- La₃Rh₂Pd₂Ge₄ (space group Immm): r²SCAN wavelength at the reflectance minimum 560 nm, reflectance R(λ_dip) 40 %
- Sc2ZrSe4 (space group C2/m): r²SCAN wavelength at the reflectance minimum 580 nm, reflectance R(λ_dip) 19 %
- Ca₂AgZn₁₆ (space group R3m): r²SCAN wavelength at the reflectance minimum 600 nm, reflectance R(λ_dip) 66 %
- Zr5AlSb2 (space group I4/mcm): r²SCAN wavelength at the reflectance minimum 420 nm, reflectance R(λ_dip) 38 %
- Y₃ZrN₄ (space group Cmmm): r²SCAN wavelength at the reflectance minimum 650 nm, reflectance R(λ_dip) 1 %
- Cu₂SbSe₄ (space group P4̄2m): r²SCAN wavelength at the reflectance minimum 550 nm, reflectance R(λ_dip) 22 %
- Zr₂NbAl (space group Cmcm): r²SCAN wavelength at the reflectance minimum 580 nm, reflectance R(λ_dip) 53 %
- La₃RuTe₂ (space group I4/mmm): r2SCAN+rVV10 wavelength at the reflectance minimum 740 nm, reflectance R(λ_dip) 24 %
- Y2Zn7Ga (space group P-4m2): r²SCAN wavelength at the reflectance minimum 390 nm, reflectance R(λ_dip) 46 %
- Y₄MgSe₅ (space group I4/m): r²SCAN wavelength at the reflectance minimum 420 nm, reflectance R(λ_dip) 6 %
- Bi₃Ni₁₈AsS₁₆ (space group I4/mmm): r²SCAN wavelength at the reflectance minimum 700 nm, reflectance R(λ_dip) 53 %
- Ca₂Cu₃AuGe₄ (space group P4̄m2): r²SCAN wavelength at the reflectance minimum 450 nm, reflectance R(λ_dip) 33 %
- La6Zn5Ga (space group Cmmm): r²SCAN wavelength at the reflectance minimum 620 nm, reflectance R(λ_dip) 59 %
- Ti₅Pt₂C₃ (space group R3̄m): r²SCAN wavelength at the reflectance minimum 430 nm, reflectance R(λ_dip) 44 %
- Ba₂Pt₄AgZn₃ (space group P4̄m2): r²SCAN wavelength at the reflectance minimum 480 nm, reflectance R(λ_dip) 42 %
- TmFe₆Sn₆ (space group P6/mmm): r²SCAN wavelength at the reflectance minimum 470 nm, reflectance R(λ_dip) 47 %